DFT results

Q: What does r2SCAN, of the electrons alone, at long wavelengths give for KLaS2 in P63/mmc?
A: The birefringence is 0.253 and the optical index n is 2.093.

Q: What does r2SCAN, of the electrons alone, at long wavelengths give for Cs3LaCl6 in Fm-3m, No. 225?
A: The birefringence is 0.000 and the optical index n is 1.540.

Q: What does r2SCAN, of the electrons alone, at long wavelengths give for AgSnBSe4 in I-4?
A: The birefringence is 0.021 and the optical index n is 2.867.

Task: estimate the HSE06, of the electrons alone, at long wavelengths result for YNbO4 in P2/c, No. 13.
Answer: birefringence 0.079 and optical index n 2.068